compound	system	method	remark	ΔE_seg (bulk Mo substitutional reference, negative = exothermic segregation) [eV]
Sb at the Σ17 (530)[001] symmetric tilt boundary in bcc Mo	one solute per 0.87 nm² of GB, occupying the most loosely packed Mo site	r²SCAN	this method missed its lab check	-0.87